Computed values

- Na2CoGeO4 (space group Pc, #7): r2SCAN+U and HSE06 (remark: signs depend on the cell's orientation) piezoelectric matrix element e11 (stress-charge form) 0.93 C/m², piezoelectric matrix element e12 (stress-charge form) -0.31 C/m², piezoelectric matrix element e13 (stress-charge form) -0.49 C/m², piezoelectric matrix element e15 (stress-charge form) -0.06 C/m², piezoelectric matrix element e24 (stress-charge form) 0.08 C/m², piezoelectric matrix element e26 (stress-charge form) -0.30 C/m²
- SrGeTeO6 (space group P312, #149): DFT-r2SCAN (remark: signs depend on the cell's orientation) piezoelectric matrix element e14 (stress-charge form) -0.07 C/m², piezoelectric matrix element e22 (stress-charge form) -0.07 C/m²
- In3ZrF7 (space group P1): r2SCAN+rVV10 and r2SCAN (remark: signs depend on the cell's orientation) piezoelectric matrix element e11 (stress-charge form) -0.18 C/m², piezoelectric matrix element e12 (stress-charge form) -0.37 C/m², piezoelectric matrix element e13 (stress-charge form) -0.26 C/m², piezoelectric matrix element e14 (stress-charge form) -0.05 C/m², piezoelectric matrix element e15 (stress-charge form) 0.01 C/m², piezoelectric matrix element e16 (stress-charge form) -0.01 C/m²
- BaCu2SiSeS3 (space group P1, #1): DFT-r2SCAN (remark: signs depend on the cell's orientation) piezoelectric matrix element e31 (stress-charge form) 0.36 C/m², piezoelectric matrix element e32 (stress-charge form) -0.37 C/m², piezoelectric matrix element e33 (stress-charge form) 0.02 C/m², piezoelectric matrix element e34 (stress-charge form) -0.03 C/m², piezoelectric matrix element e35 (stress-charge form) 0.05 C/m², piezoelectric matrix element e36 (stress-charge form) 0.21 C/m²
- Cu2HgSiSeS3 (space group Cm, #8): DFT-r2SCAN (remark: signs depend on the cell's orientation) piezoelectric matrix element e31 (stress-charge form) 0.15 C/m², piezoelectric matrix element e32 (stress-charge form) 0.08 C/m², piezoelectric matrix element e33 (stress-charge form) 0.07 C/m², piezoelectric matrix element e35 (stress-charge form) 0.02 C/m²
- CrTiVSe4 (space group Cm, #8): r2SCAN and PBEsol+U (remark: signs depend on the cell's orientation) piezoelectric matrix element e31 (stress-charge form) 0.07 C/m², piezoelectric matrix element e32 (stress-charge form) 0.26 C/m², piezoelectric matrix element e33 (stress-charge form) -0.01 C/m², piezoelectric matrix element e35 (stress-charge form) 0.03 C/m²
- Ni2FeGeO6 (space group P1): r2SCAN+U and HSE06 (remark: signs depend on the cell's orientation) piezoelectric matrix element e11 (stress-charge form) -0.29 C/m², piezoelectric matrix element e12 (stress-charge form) 0.25 C/m², piezoelectric matrix element e13 (stress-charge form) 0.10 C/m², piezoelectric matrix element e14 (stress-charge form) -0.10 C/m², piezoelectric matrix element e15 (stress-charge form) 1.01 C/m², piezoelectric matrix element e16 (stress-charge form) 0.39 C/m²
- NiAsO4 (space group I4_1md, #109): r2SCAN+U and HSE06 (remark: signs depend on the cell's orientation) piezoelectric matrix element e15 (stress-charge form) -0.18 C/m², piezoelectric matrix element e31 (stress-charge form) -0.80 C/m², piezoelectric matrix element e33 (stress-charge form) 1.74 C/m²
- WMo3Te4Se4 (space group P3m1, #156): r2SCAN+rVV10 and r2SCAN (remark: signs depend on the cell's orientation) piezoelectric matrix element e15 (stress-charge form) 0.00 C/m², piezoelectric matrix element e22 (stress-charge form) 0.04 C/m², piezoelectric matrix element e31 (stress-charge form) 0.00 C/m², piezoelectric matrix element e33 (stress-charge form) -0.01 C/m²
- Ag3NbTe4 (space group P-43m, #215): r2SCAN+rVV10 and r2SCAN (remark: signs depend on the cell's orientation) piezoelectric matrix element e14 (stress-charge form) -0.11 C/m²
- Li6AsS5I (space group Cc): DFT-r2SCAN (remark: signs depend on the cell's orientation) piezoelectric matrix element e11 (stress-charge form) -0.11 C/m², piezoelectric matrix element e12 (stress-charge form) 0.23 C/m², piezoelectric matrix element e13 (stress-charge form) -0.05 C/m², piezoelectric matrix element e15 (stress-charge form) -0.15 C/m², piezoelectric matrix element e24 (stress-charge form) -0.14 C/m², piezoelectric matrix element e26 (stress-charge form) 0.21 C/m²
- KGdGeS4 (space group P21): r2SCAN+rVV10 and HSE06 (remark: signs depend on the cell's orientation) piezoelectric matrix element e14 (stress-charge form) -0.01 C/m², piezoelectric matrix element e16 (stress-charge form) -0.06 C/m², piezoelectric matrix element e21 (stress-charge form) 0.13 C/m², piezoelectric matrix element e22 (stress-charge form) 0.33 C/m², piezoelectric matrix element e23 (stress-charge form) -0.12 C/m², piezoelectric matrix element e25 (stress-charge form) 0.00 C/m²